{"compound": "interstitial B in amorphous Ni60Nb40", "system": "starting positions at the largest voids, after relaxation, mean over sites", "method": "r2SCAN meta-GGA", "remark": "a learned potential made the glass", "B Bader charge at the local minimum [e]": -0.84, "Bader volume of B at its equilibrium site [Å3]": 9.3, "magnetic moment of B at rest [μB]": 0, "shortest B–X distance (X = any atom), relaxed geometry [Å]": 2.01}